Calculated properties

[DFT-HSE06] Ca2IrZn6 (No. 164): E_form = -0.30 eV atom⁻¹
[DFT-r2SCAN] MgGd3O (No. 166): E_form = -1.24 eV atom⁻¹
[MACE-MPA-0 (machine-learned potential)] Hf2GePtS8 (No. 12): E_form = -0.87 eV atom⁻¹
[PET-MAD-S 1.6 (machine-learned potential)] HfPdCuSn (No. 216): E_form = -0.45 eV atom⁻¹